First-principles data

[GGA-PBEsol] hexagonal Zn3S2Se [P63mc], at a pressure of 6 GPa: low-frequency dielectric constant = 9
[DFT-LDA] monoclinic Zn2Si2P3Sb [C2]: hole effective mass (harmonic mean over directions) = 0.222 m_0
[MACE-MPA-0 (machine-learned potential)] FeRh2Al3 [P4/mmm]: C44 = 127.4 GPa, VRH Poisson's ratio = 0.248, v_L (polycrystal) = 6.888 km/s, S-wave velocity of the polycrystalline material = 3.988 km/s, θ_D^el = 562.0 K
[GGA-PBEsol] La2NiSnO6 [P4/mmm], at 4.5 GPa (remark: doubtful): mean atomic volume = 12 Å^3/atom
[r²SCAN+rVV10] Nb2Sn2S7Se [P3m1], at 1 GPa: D(E) averaged from about 0.4 eV below to about 0.4 eV above E_F = 0.339 states/eV per atom
[r2SCAN meta-GGA] cubic VNi [Pm-3m]: mean atomic volume = 12 Å^3/atom
[GGA-PBEsol] triclinic MgLiCuGeSTe3 [P1] (remark: doubtful): effective mass of electrons = 0.33 m_0
[GGA-PBEsol] CeAu2Ga2 [I4/mmm], on the lattice of CeAu2Si2 (remark: doubtful): magnetic moment = 0.1 Bohr magnetons per atom